DFT results

C24H20O2N8S16 in P-1
functional: HSE06+D3
calculated Eg^dir: 1.09 eV
mass per unit volume: 1.71 g/cm³
ΔE vs. competing phases: 317 meV atom⁻¹

YCoO3 in Cc
functional: hybrid DFT (HSE06)
calculated Eg^dir: 2.38 eV